{"compound": "2H delafossite AlAuO₂", "method": "RPA@r2SCAN", "enthalpy of formation [eV per atom]": -2.12}
{"compound": "PbSnTe₄Zn₂", "space_group": "No. 12", "method": "DFT (PBEsol)", "enthalpy of formation [eV per atom]": -0.22}
{"compound": "thortveitite-type In₂O₇Si₂", "method": "DFT (PBEsol)", "enthalpy of formation [eV per atom]": -2.35}
{"compound": "Sr2Mn2OS2F2", "space_group": "I4/mmm", "method": "DFT-LDA", "remark": "doubtful: it includes the strain energy of another functional's geometry", "enthalpy of formation [eV per atom]": -2.27}
{"compound": "CuSn", "space_group": "No. 191", "method": "SOGGA", "enthalpy of formation [eV per atom]": -0.01}
{"compound": "GeS₄Sb₂", "space_group": "No. 166", "method": "rVV10", "enthalpy of formation [eV per atom]": -0.37}
{"compound": "NiTa₂W₃", "space_group": "No. 166", "method": "rSCAN", "remark": "doubtful: it includes the strain energy of another functional's geometry", "enthalpy of formation [eV per atom]": 0.06}
{"compound": "Ga₂I₄Se", "space_group": "No. 139", "method": "r2SCAN meta-GGA", "enthalpy of formation [eV per atom]": -0.24}